r²SCAN+D3(BJ) predicts that MgSnO3 [Cmcm] has a formation energy per atom of -2.2 eV/atom.
DFT-PBEsol predicts that TiMo3C2N2 [P-3m1] (remark: without LO-TO splitting) has a highest optical phonon frequency at Γ of 718 cm-1.
TM predicts that Ca6PtAg [Amm2] (+2.25% uniaxial strain along [010], other dimensions held) has a density of states within about 0.2 eV of the Fermi energy of 0.744 states/eV per atom.
r²SCAN+D3(BJ)-ATM predicts that ordered Cs0.5K0.5NbO3 [R3m] (remark: without LO-TO splitting) has a highest optical phonon frequency at Γ of 861 cm-1.
LDA+SOC predicts that MgYIr2Ga2 [P-3m1] (+2% biaxial strain in the (0001) plane, other dimensions held) has a density of states within about 0.2 eV of the Fermi energy of 0.330 states/eV per atom.
DFT-PBEsol predicts that TaV2Pd9 [P-3m1] has a density of states within about 0.4 eV of the Fermi energy of 0.763 states/eV per atom, a spin polarisation near the Fermi level of 82.85 %, a Hill shear modulus of 100.1 GPa, a Hill Young's modulus EH of 259.9 GPa, a highest Γ-point phonon frequency of the simulation cell of 233.9 cm-1 and a largest atomic spin magnetic moment of 1.753 Bohr magnetons.
HSE12+SOC predicts that Mg2AuGa3 [Pmm2] (remark: doubtful: the k-mesh, or the interpolation on it, may be too coarse) has a density of states within about 0.2 eV of the Fermi energy of 0.206 states/eV per atom.
DFT (r2SCAN) predicts that rhombohedral KNbO3 [R3m] (+2% biaxial strain in the (11-20) plane, other dimensions held) has a static dielectric constant κ of 23. Experimentally, unstrained KNbO3 (Amm2) has a static permittivity of 700 (293 K, approximate value).
PET-OMat-S+D3(BJ) (machine-learned potential) gives HfS3 [P21/m] (+4.5% uniaxial strain along [010]) a lowest zone-center optical phonon frequency (negative if imaginary) of 67.30 cm-1.
DFT (r2SCAN) predicts that Cr3N [P6322] (-4.5% biaxial strain in the (0001) plane) has a calculated band gap Eg of 0.0 eV.
DFT-PBEsol gives Ba2LaAu [P4/mmm] (remark: without LO-TO splitting) a highest optical phonon frequency at Γ of 90 cm-1.
DFT-PBEsol gives RaCaPd2O6 [P3m1] a calculated band gap Eg of 1.4 eV.
DD-RSH-CAM gives TiSiO4 [Cmmm] (+1.5% shear strain between [010] and [001]) a calculated band gap Eg of 3.7 eV.
PET-MAD-S 1.6 (machine-learned potential) gives ordered Sn0.125Ge0.75Si0.125 [P3m1] (at 0.5 GPa) (remark: without LO-TO splitting) a highest optical phonon frequency at Γ of 369 cm-1.
PBEsol+DMFT predicts that TiAl3 [P4/mmm] has a largest long-lived d-shell local moment in the paramagnetic state of 0.293 Bohr magnetons, a largest unscreened (instantaneous) d-shell local moment of 1.677 Bohr magnetons and an effective mass enhancement of 1.185.
DFT-PBEsol gives ordered Rb1.5K0.5Te [P-4m2] a B0 of 13 GPa.